| Crystal | Space group | System | Theory | Remark | Result |
|---|---|---|---|---|---|
| one extra Sb atom in 7% F fluorosilicate glass (SiOF) | - | charge state -1, E_F at midgap, averaged over the lowest-energy site of each cell | DD-PBE0 on r2SCAN geometries | not checked against measurements; the glass is a bond-switching model | solution energy relative to an isolated Sb atom 3.56 eV |
| Ta4N5 | I4/m | Si on Ta's site, rich limits set by the pure elements or spontaneous vacancies, ignoring other compounds | DFT (r2SCAN) | not checked against measurements | solution energy of Si under Ta-rich conditions, relative to bulk Si 2.66 eV; solution energy of Si under N-rich conditions, relative to bulk Si 0.70 eV |
| ZrN | Fm-3m | W on Zr's site | PBEsol on r2SCAN geometries | not checked against measurements | defect formation energy of dissolved W, chemical potentials fixed by bulk W and bulk Zr 3.78 eV |
| amorphous SiC:H dielectric whose H atomic fraction is 42% (represented by Si40C44H60) | - | one He atom, guest in the most stable position of one cell, its centre 2.42 Å from the nearest atom of the empty glass, nearest guest–host pair He–H at 2.44 Å | r2SCAN+rVV10 | not checked against measurements; the glass is a bond-switching model | solution energy (relative to the free gas, negative if bound) -0.02 eV; solution-energy zero-point correction ΔE_ZPE 0.03 eV |
| Ti2AlC | P63/mmc | O trapped at a vacancy of Al, O next to 3 Ti, including the vacancy's formation, O taken from H2O with release of H2, removed Al referred to the pure element | RPBE on rescaled r2SCAN geometries | not checked against measurements | solution energy E_sol excluding zero-point energy 1.26 eV; energy of solution corrected for zero-point vibrations using r2SCAN frequencies 1.04 eV |
| zirconium (Zr) | P6_3/mmc | N trapped at a vacancy, N neighboring 5 Zr, incl. vacancy formation, μ_N from N2(g) | PBEsol on rescaled r2SCAN geometries | not checked against measurements; a site further from the vacancy may bind it more | solution energy E_sol excluding zero-point energy -1.32 eV; energy of solution corrected for zero-point vibrations using r2SCAN frequencies -1.31 eV |
| an extra Co atom in borosilicate glass with four B to 15 Si | - | charge -1, Fermi level at mid-gap, mean over cells' lowest sites | DD-PBE0 on r2SCAN geometries | not checked against measurements; the glass is a bond-switching model | solution energy relative to an isolated Co atom 2.73 eV |
| Y_i in a-SiN:H ([H] = 20 at.%) | - | charge state +1, E_F at midgap, averaged over the lowest-energy site of each cell | PBEsol on r2SCAN geometries | not checked against measurements; the glass is a bond-switching model | E_sol (ref. bulk Y) -2.10 eV; solution energy relative to an isolated Y atom -6.71 eV |